Simulation summary

Si(111), with one H on each top Si atom, Cl atom (in Cl2HMoO2; bonded to Mo; one of 2 alike) of reacted MoO2Cl2 (split into Cl2MoO (on H and Si) and O (on Si)), coverage 0.87 per nm²
functional: PBEsol ΔSCF on r²SCAN+rVV10 geometries
remark: its lab check passed, but had no case like this; other products may be lower
core-level Cl 2p3/2 binding energy (from the vacuum level of the adsorbate-free surface, calibrated to one measured line): 202.35 eV